With PBEsol on HSE06 geometries, we obtain for technetium incorporated on the gallium sublattice in monoclinic InGaZnO4 (IGZO) (space group P2/m, no. 10) (Ga and Zn ordered in rows, charge +2, spin 1, about Cs symmetry, nucleus: In with 6 O at 2.15 to 2.31 Å, 3.67 Å from the atom with the most spin) (remark: the isotropic part lacks core polarization) an isotropic part of the ¹¹⁵In hyperfine interaction of 28.9 MHz and a b(¹¹⁵In) (A∥ = a + 2b) of 2.32 MHz.
Calculations on a Fe_Si center in α-quartz SiO2 (net spin 5 μB at charge -1 and 4 μB at charge -2) with HISS (remark: such values missed their lab check) yield an E(q = -1, Req of q = -2) − E(q = -1, Req of q = -1) of 1.29 eV, a Huang–Rhys S of the final charge state -1 after a vertical transition at the geometry of charge state -2 of 26, an effective phonon frequency ħΩ for charge state -1 in the -1/-2 configuration coordinate diagram of 41 meV, an E(q = -2, Req of q = -1) − E(q = -2, Req of q = -2) of 1.23 eV, a Huang–Rhys S of the final charge state -2 after a vertical transition at the geometry of charge state -1 of 27 and an effective phonon frequency ħΩ for charge state -2 in the -1/-2 configuration coordinate diagram of 37 meV.